Ga3RhY3 in C2/m by DFT (r2SCAN) → average Bader charge of Y 1.62 e, average Bader charge of Rh -1.45 e, average Bader charge of Ga -1.13 e
Sr2HgNpS5 in Cmc21 by r2SCAN+rVV10 → formation enthalpy -1.77 eV atom⁻¹